Computed values

* BF₆P (space group P2₁2₁2₁): r²SCAN+rVV10 theoretical Eg 6.5 eV
* Cl₂Cu (space group Pnnm): HSE06 hybrid DFT theoretical Eg 2.9 eV